Calculated properties

Formula	Case	Method	Remark	Dissociation energy at 0 K [eV]
gas-phase dissociation 4-ClC6H4NH2⁺ → C6H6N (SMILES Nc1cc[c]cc1) + Cl⁺	parent molecule: 4-chloroaniline	ωB97M-V//ωB97X-D3(BJ)	not checked against measurements	9.66